Computed values

At the r2SCAN+rVV10//rev-vdW-DF2 level, Mo(PF₃)₄ adsorbed on Si-terminated t-MoSi₂(112) (remark: the same calculation in rev-vdW-DF2 missed its lab check; the surface itself rearranges) shows an energy of formation from Mo(s), HF(g), PH₃(g) and H₂(g) of -9.73 eV.
According to ωB97M-V//ωB97X-D3(BJ), gaseous SiMeCl2 (name: dichloro(methyl)silicon) (remark: not checked against measurements) has an IP_vert of 8.33 eV, an adiabatic ionization potential of 7.13 eV, a vertical electron affinity EA_v of 1.35 eV and an anion VDE of 3.00 eV.
At the rev-vdW-DF2 on r2SCAN+rVV10 geometries level, the reaction Si-O + HF → Si-F + H-O of one molecule with one Si-O bond in porous organosilicate glass (SiCOH) with two methyl groups to three Si (modelled as Si27C18O45H54) (mean over 3 typical bonds) (remark: the same calculation in r2SCAN+rVV10 missed its lab check on reaction energies; the glass is a bond-switching model) shows a product-state energy with the free molecule plus empty glass as the zero of energy (negative = more stable) of -0.20 eV.
At the r2SCAN+rVV10 level, an antipolar o-HfO₂ (211) film (Pbca, freestanding, 3 cation layers thick) (bare slab, Miller indices for a 10.0 × 5.2 × 5.0 Å cell) (remark: not checked against measurements; the k-mesh can miss a band edge) shows an electron affinity E_vac − E_C (bulk E_C, avg. of both faces) of 2.74 eV.
According to RPBE//r2SCAN+rVV10, tetraisopropoxohafnium adsorbed on bare (001) face of TiSi₂ in the C54 structure (Strukturbericht notation) (simulation cell cross-section 1.57 nm²) (remark: not checked against measurements; includes a rearrangement of the surface; the slab has a lower form) has an E_ads of the molecule (negative = bound) of -0.66 eV.
At the LAK on r2SCAN geometries level, an In atom (bonded to 5 O; to 6 O without the defect; 3.70 Å from the defect) at interstitial H (charge +1; as a hydroxyl; nearest metals Zn at 2.3 Å, Zn at 2.4 Å, Ga at 2.5 Å, In at 2.9 Å and In at 2.9 Å) in amorphous In-Ga-Zn-O (In:Ga:Zn = 2:1:3) (remark: such values missed their lab check, which had only other elements; a learned potential made the glass) shows a QCC C_Q for In-115 of 230 MHz.
According to HSE06 on r2SCAN+rVV10 geometries, GaN in the rock-salt (B1) structure with O replacing 6.25% of the anions and 2.08% of the cation sites left vacant for charge compensation (variable-cell relaxation to zero stress, Ga₄₇N₄₅O₃ supercell) (remark: this method missed its lab check) has a theoretical band gap (counting any defect levels) of 2.0 eV.
At the HSE06 + Boltzmann transport with a constant mean free path level, Ta2N [P-31m] (r2SCAN structure) (remark: not checked against measurements) shows an orbital MR (B ⊥ I, Bλ = 100 T nm, three-axis average) of 0.35 %, an orbital MR (B ⊥ I, Bλ = 1000 T nm, three-axis average) of 21 %, a longitudinal orbital MR ratio [ρ(B) − ρ(0)]/ρ(0) at Bℓ = 100 T nm, three-axis mean of 0.18 % and a longitudinal orbital MR ratio [ρ(B) − ρ(0)]/ρ(0) at Bℓ = 1000 T nm, three-axis mean of 10 %.
According to LAK on r2SCAN geometries, an In atom (bonded to 5 O at 2.06 to 2.47 Å) in amorphous In-Ga-Zn-O (In:Ga:Zn = 2:1:1) (sample 1, generated by quenching, no defect introduced) (remark: such values missed their lab check, which had only other elements; a learned potential made the glass) has a QCC C_Q for In-115 of 279 MHz.
According to r2SCAN ΔSCF on r2SCAN+rVV10 geometries, a C atom (bonded to 3 H and C) of intact adsorbed EtSH on Mo(110)-(2×1)-O (θ = 1/2, 3-fold hollow sites) (adsorbed at an areal density of 0.89/nm²) (remark: its lab check passed, but had no case like this; at best metastable, as a reacted form is lower; the hole is probably overscreened in this small cell) has a binding energy of the C 1s photoemission line (zero at the Fermi level, calibrated using one measured line) of 285.40 eV.
At the r²SCAN level, fluorine incorporated in place of oxygen in an amorphous InGaZnO₄ network quenched at 3 kelvin per picosecond (charge -1, as a fluoride ion, with two electrons trapped near it, with F bonded to Zn at 1.91 Å, Zn at 2.15 Å, In at 2.45 Å) (remark: a learned potential made the glass) shows a highest harmonic LVM wavenumber of the defect in a rigid host of 412 cm^-1 and a QTAIM charge of that F atom of -0.79 e.
According to rev-vdW-DF2, B_S in free-standing monolayer 1T-HfS₂ (remark: a further charge may be stable) has a most stable charge state for E_F at midgap of 1 e.
According to ωB97X-D3(BJ), gaseous Pt(NH2NH)(MeCp)(CH3)2 has a dipole moment μ of 2.51 D.
At the r2SCAN on r2SCAN+rVV10 geometries level, an N atom (bonded to 2 C and Al; one of 2 alike) of intact adsorbed Al(NMe2)3 on amorphous Al₂O₃ surface at a coverage of 7.2 OH per nm² (adsorbed at an areal density of 0.90/nm²) (remark: one small patch, and a learned potential made the glass; the surface is metastable, as it has a lower form; at best metastable, as a reacted form is lower; a bond of the surface opens) shows a ground-state partial charge on N from Bader analysis of -1.49 e, a QTAIM charge of N in the presence of the core hole, including the hole's charge of -1.30 e, a Bader electron gain ΔN of the adsorbate in response to core ionization (overestimates the transferred charge) of 0.09 and a highest minus lowest initial-state N 1s core-level shift (CLS) among like atoms of 0.34 eV.
At the RPBE//rev-vdW-DF2 level, the reaction Al(iPr-amd)(CH3)* → Al(CH3)* + iPr-amd* on Al-terminated θ-CuAl2(001) (iPr-amd: N,N'-diisopropylacetamidinate) (remark: the saddle has no imaginary mode on a rigid slab) shows a barrier height from the adsorbed reactant to the transition state of 0.82 eV.
According to scalar-relativistic Hartree-Fock, a pair of neutral Ge and Cs atoms in vacuum (lowest electronic state found, relative to the separated-atom limit) (remark: not checked against measurements) has an energy relative to the separated atoms at R = 1.3 Å of 68.11 eV, an energy relative to the separated atoms at R = 1.4 Å of 48.08 eV, an energy relative to the separated atoms at R = 1.5 Å of 34.08 eV, an energy relative to the separated atoms at R = 1.6 Å of 24.24 eV, an energy relative to the separated atoms at R = 1.8 Å of 12.49 eV and an energy relative to the separated atoms at R = 2 Å of 6.638 eV.
At the DFT-LDA level, wurtzite-type GaN with calcium substituted on 8.33% and zirconium on 8.33% of the cation sites ((0001) thin film under 0% biaxial strain, one quasirandom Ga₄₀Ca₄Zr₄N₄₈ supercell, monodomain state) (remark: the same calculation in r2SCAN+rVV10 missed its lab check) shows a d33,f along the film normal of 4.04 pm/V.
According to r²SCAN, monoclinic (P21/c) Hf0.5Zr0.5O2 with Al on 6.25% of the cation sites, Gd on 6.25% of the cation sites and compensating vacancies on 3.12% of the O sites (stress-free, one quasi-random Hf14Zr14Al2Gd2O62 cell) (remark: not checked against measurements; a more distorted form of the stress-free monoclinic phase is lower) has an average ion-clamped dielectric constant ε_∞ of 4.54.
At the PBE0-D3(BJ)//ωB97X-D3(BJ) level, the gas-phase dissociation Ga(OH)3 → Ga(OH)2 + OH (remark: not checked against measurements) shows a BDE at 0 K of 4.16 eV.
According to RPBE ΔSCF on r2SCAN+rVV10 geometries, a C atom (bonded to 3 H and C; one of 2 alike) of intact adsorbed iPrOH on bare TiN(100) (coverage 0.86 per nm²) (remark: its lab check passed, but had no case like this; the hole is probably overscreened in this small cell) has a binding energy of the C 1s photoemission line (zero at the Fermi level, calibrated using one measured line) of 286.29 eV.
According to BEEF-vdW on rev-vdW-DF2 geometries, an ordered monolayer of the alcohol C12H26O (R-OH → RO* + H*, R = dodecyl, H* on a surface anion) on bare anatase TiO2(101) (3.45 molecules per nm², 2 per cell) (remark: not checked against measurements; protons moved, so the layer isn't quite the equation's product) has an average reaction energy per adsorbate (uncoated surface and gas as reference, negative = favourable) of -1.55 eV.
At the r2SCAN+SOC + Boltzmann transport with a constant mean free path level, SnRhLu [P6̄2m, hexagonal] (structure optimized with r2SCAN) (remark: the same calculation in r2SCAN missed its lab check) shows an apparent carrier concentration from the magnitude of the mean Hall coefficient at 295 K of 1.97 ×10²² cm⁻³ and a μ_H(295 K) per nm of mean free path of 1.75 cm²/Vs.
According to scalar-relativistic r2SCAN, a pair of neutral Zn and Sn atoms in vacuum (Φ = V/V_C, with V_C the bare-nucleus Coulomb repulsion, lowest electronic state found) (remark: not checked against measurements) has a screening function at an interatomic distance of 2.2 Å of -2.83e-05 and a screening function at an interatomic distance of 2.4 Å of -8.42e-05.
According to r2SCAN with a full core hole, an O atom (neighbours Zn at 1.95 Å (which has 4 O), In at 2.04 Å (5 O), In at 2.09 Å (6 O)) in amorphous In-Ga-Zn-O (In:Ga:Zn = 5:1:6) (defect-free quenched configuration #4, spectral broadening 1 eV, measured ZnO peak used as the energy calibration standard) (remark: not checked against measurements; a learned potential made the glass) has an O K-edge σ_abs at peak 1 of 4 of 0.72 Mb, an absolute height of the 2nd of 4 peaks in the oxygen K-edge absorption spectrum of 0.74 Mb, a photoabsorption cross-section σ at the 3rd of 4 O K-edge peaks of 0.91 Mb and an O K-edge XAS peak cross-section (peak 4 of 4) of 0.31 Mb.